Computed values

According to HSE06, a C atom (bonded to 1 H at 1.08 Å and 3 Si at 2.00 to 2.01 Å; 0.5 Å into the amorphous SiO2 from the interface at the Si face (0001) of 4H-SiC) in a stack of 4H-SiC/SiO2 heterostructure formed on the polar faces (model no. 2) (remark: one small model of the interface) has a C IAO charge (ground state) of -0.77 e.